compound; system; method; remark; result
pristine (100) surface of TiN; "reaction Et2S → C4H9S* + H* (by C-H scission, on the surface's metal atoms; Et2S = diethyl sulfide), A = 1.16 nm² per cell"; RPBE//r2SCAN+rVV10; not checked against measurements; ΔEr for forming the adsorbed products from the non-interacting reactants 0.96 eV
native copper oxide modeled as Cu2O(100) with 5.6 bridging OH nm⁻²; "reaction [C2H5O]* + Hf(NMe2)4 → NMe2* + [C2H5O]Hf(NMe2)3 (Hf(NMe2)4 = tetrakis(dimethylamido)hafnium) at a full inhibitor layer of ethanol (bound by EtOH + OH* → C2H5O* + H2O; 5.6 per nm²), A = 1.43 nm² per cell"; r2SCAN+rVV10; "not checked against measurements; in the adsorbed product the ligand only bridges to the surface"; ΔEr for forming the adsorbed products from the non-interacting reactants 0.96 eV
cleavage of hydrogen from surface-bound CH3NH, with CH2NH and H both staying adsorbed, on Al3Ti(110) terminated by aluminum; -; optB88-vdW//rev-vdW-DF2; not checked against measurements; surface reaction energy ΔE, each adsorbate in its own cell 0.81 eV
reaction Co(EtCp)* → Co* + (EtCp)* on Al/Co-terminated CoAl(110); -; rev-vdW-DF2; "this method puts whole depositions too far uphill; the program warned about an electronic state"; surface reaction energy ΔE, each adsorbate in its own cell 0.71 eV
the reaction Mo(N(CH3)2)N* → MoN* + N(CH3)2* on Mo/N-terminated β-Mo2N(001); -; r2SCAN+rVV10//rev-vdW-DF2; this method puts whole depositions too far uphill; surface reaction energy ΔE, each adsorbate in its own cell 0.85 eV
α-cristobalite SiO2(101) slab terminated by 4.9 single Si–OH groups per nm² of surface; etch step (*O)3Si(OCH3) + HF(g) + H2O(g) → (*O)2SiF(OCH3) + *OH + H2O(g) (HF breaking the Si-O back bond, with H2O as the proton's relay), simulation cell of 1.63 nm²; HSE06-D3(BJ)//r2SCAN+rVV10; "not checked against measurements; the product is barely a minimum"; ΔE_rxn from isolated reactants to adsorbed products (before desorption) -0.13 eV
bare Ru(0001); reaction HCOOH → O2CH* + H* (by O-H scission), 1.01 nm² cell; rev-vdW-DF2//r2SCAN+rVV10; not checked against measurements; ΔEr for forming the adsorbed products from the non-interacting reactants -1.81 eV
amorphous In2O3; reaction In-O + HF → In-F + H-O of one molecule with one In-O bond, at one 2.08 Å bond picked for a low transition state, with the attacked In bonded to 5 O, and the leaving O to 3 In at angles of 118° and 119° to the bond; PBE0-D3(BJ) on r2SCAN+rVV10 geometries; "the same calculation in r2SCAN+rVV10 missed its lab check on reaction energies; a learned potential made the glass; other bonds change too; the search is unsure in glasses with a metal; the molecule falls apart with no barrier; the attacked bond doesn't fully break; the energy may include a settling of the glass"; net reaction energy E_rxn (reference: molecule in vacuum and empty glass matrix, negative values favorable) -0.80 eV